First-principles data

1. MgSc2HfO6 [R3]: r²SCAN (remark: doubtful) me* 2.32 m0
2. BaHfAs2 [P63/mmc]: PET-OMat-S (machine-learned potential) lowest optical phonon frequency at Γ (imaginary shown as negative) 45.01 1/cm
3. Mg3AlGaSe6 [R3m], +3% uniaxial strain along [1-100], other dimensions held: r2SCAN+D3(BJ) (remark: without LO-TO splitting) ω_max(Γ) 359 1/cm
4. CdIn4Sb4S [R3m]: GGA-PBEsol incompressibility 44 GPa
5. CsBiSeS [Cm]: WC (remark: doubtful: it includes the strain energy of another functional's geometry) E_mix (ref. CsBiSe2 and CsBiS2, both R3m) 5.149 meV/atom
6. Ti2TaSn [Cmcm]: rev-vdW-DF2 electronic density of states near the Fermi level (within about 0.2 eV) 0.890 states/eV per atom
7. In3P2Sb [P3m1]: GGA-PBEsol E_f -0.11 eV atom⁻¹
8. HfRhPtAu [Pmmm]: GGA-PBEsol Debye temperature from elastic constants 329.8 K
9. Ta3In [P4/mmm]: PET-OMat-S (machine-learned potential) c44 88.98 GPa, VRH Poisson's ratio 0.337, polycrystalline longitudinal elastic wave velocity vl 3.942 km s⁻¹, vt (polycrystal) 1.955 km s⁻¹, Debye temperature from elastic constants 244.6 K
10. In5N2AsSb2 [R3m]: PET-OMat-S (machine-learned potential) (remark: without LO-TO splitting) ω_max(Γ) 485 1/cm
11. Cd2Zn2SeTe3 [R3m]: TASK me* 0.15 m0
12. HfTaF6 [Fm-3m], in the unit cell of HfVF6: r²SCAN (remark: doubtful: a missing or small moment may come from starting with too little spin, or none) electronic density of states near the Fermi level (within about 0.2 eV) 0.984 states/eV per atom
13. ordered Sn0.5Ge0.25Si0.25 [C2], +2.4% uniaxial strain parallel to [100]: HSE06 total energy per atom referenced to zero strain 4.915 meV/atom, σ_uniaxial (tensile > 0) 2.350 GPa
14. LaBrI2 [P2_1/m]: r2SCAN+D3(BJ) orientationally averaged effective hole mass (harmonic average) 0.729 m0
15. Pb7S2SeTe4 [R3m]: PET-MAD-S 1.6 (machine-learned potential) c44 37.38 GPa, VRH Poisson's ratio 0.281, polycrystalline longitudinal elastic wave velocity vl 3.084 km s⁻¹, vt (polycrystal) 1.702 km s⁻¹, Debye temperature from elastic constants 178.3 K
16. ClF [P2_1/c]: LDA (remark: doubtful: it relaxed to a cell whose proportions differ from the given one's by over 8%) calculated Eg^dir 1.544 eV